Computed values

Formula & Case & Functional & Remark & Result \\
\hline
Si(100)-2×1 with the dangling bond of every dimer atom saturated by one Cl & etch step (*Si)2CCl2 + HCl(g) → (*Si)CHCl2 + *SiCl (HCl breaking the C-Si back bond; once the site has reacted with 1 Cl2; C in place of the reacting Si atom), 1.18 nm² cell & transition-state theory on HSE06-D3(BJ)//r2SCAN+rVV10 with a CCSD(T) cluster correction & r2SCAN+rVV10 missed its lab check on barriers; a lower path may exist; includes the strain of a crowded layer & base-10 logarithm of the reaction rate in s⁻¹ per unoccupied site, starting from the gaseous reactant at 1 Torr and 25 °C -36.7; base-10 logarithm of the reaction rate in s⁻¹ per unoccupied site, starting from the gaseous reactant at 1 Torr and 250 °C -19.7; base-10 logarithm of the reaction rate in s⁻¹ per unoccupied site, starting from the gaseous reactant at 1 Torr and 600 °C -10.5; log₁₀ of the surface reaction rate constant k (s⁻¹) from the adsorbed state at 25 °C -31.0; log₁₀ of the surface reaction rate constant k (s⁻¹) from the adsorbed state at 250 °C -13.2 \\
a-SiO$_{2}$ with 4.1 OH/nm² & etch step (*O)2SiF2 + H2O(g) → (*O)SiF2(OH) + *OH (H2O breaking the Si-O back bond; once the site has reacted with 1 HF), at a site where one Si atom starts bonded to F at 1.57, F at 1.57, O at 1.61, O at 1.61 Å, 1.45 nm² cell & transition-state theory on r2SCAN+rVV10 & this method missed its lab check on barriers; a higher saddle may lie on the way; one patch of a glass that a learned potential made; one site of one small amorphous model; the surface is metastable, as it has a lower form & log10 of the rate per vacant site in s⁻¹ for barrier crossing from the gas phase, 1 Torr and 250 °C -5.5; log10 of the rate per vacant site in s⁻¹ for barrier crossing from the gas phase, 1 Torr and 600 °C -2.4; log10 k (k in s⁻¹) at 25 °C, starting from the adsorbed state -12.5; log10 k (k in s⁻¹) at 250 °C, starting from the adsorbed state -1.8; log10 k (k in s⁻¹) at 600 °C, starting from the adsorbed state 3.9 \\